Computed values

| Formula | Symmetry | Case | Method | Remark | Result |
|---|---|---|---|---|---|
| CaCdC2O6 | R-3 | - | PBEsol | - | wavenumber of the lowest-lying optical phonon at the Brillouin zone centre (negative if imaginary) 95.75 cm⁻¹; average electronic part of the relative permittivity 3.095; long-wavelength index of refraction (isotropic average) 1.759; optical anisotropy Δn (n_e − n_o) -0.227 |
| ZrMo6P4 | P-6m2 | on the lattice of ZrFe6P4 | WC | - | DOS near E_F (about ±0.4 eV) 0.667 states/eV per atom |
| LiUFe4Sb4 | Cmmm | - | optB88-vdW | doubtful: it includes the strain energy of another functional's geometry | ΔE_f 0.0 eV atom⁻¹ |
| AgAlTiSe4 | I-4 | - | PBEsol | - | ΔE_f -0.7 eV atom⁻¹ |
| stannite Cu2HgGeS4 | I-42m | -1% biaxial strain in the (100) plane | LDA | - | strain energy E_s 1.025 meV per atom; direction-averaged in-plane stress σ_ip (positive for tension) -0.870 GPa |
| CaPdGa | P2_1/c | - | HSE06 | - | atomic volume 21 A^3/atom |
| Y2ScAlO6 | C2/m | - | SevenNet-0+D3(BJ) (machine-learned potential) | - | G_VRH 67.74 GPa; modulus of elasticity (Hill average) 179.5 GPa; polycrystalline Poisson's ratio ν (Hill average) 0.325; speed of sound (longitudinal, polycrystalline) 7.192 km/s; polycrystalline transverse sound velocity 3.663 km/s; θ_D from the mean sound velocity 543.4 K |
| LaTiNbO6 | P-31c | - | PBEsol | - | bulk modulus B_0 146 GPa |